H-covered TiN(100) at a coverage of 2.8 H atoms/nm², starting from the clean surface (cell area 0.71 nm²) was studied in r2SCAN+rVV10 (remark: from a provisional projection), where its mean ICOHP per H–Ti bond, added H with 1 Ti neighbours equals -3.41 eV and its mean H-Ti bond order (ICOBI) for added H bonded to 1 Ti equals 0.72.